Computed values

With r2SCAN+rVV10, we obtain for SrRuP (space group P4/nmm) a heat of formation of -0.94 eV per atom.
With r2SCAN+rVV10, we obtain for a random substitutional alloy of CdSnₓGe₁₋ₓAs₂ (x = 0.75) (space group I-42d) a heat of formation of -0.17 eV per atom.
With DFT (r2SCAN), we obtain for Co₂Ta₉S₆ (space group P-62m) a heat of formation of -0.83 eV per atom.
With DFT (r2SCAN), we obtain for Cu3Au-type ScIr₃ a heat of formation of -0.66 eV per atom.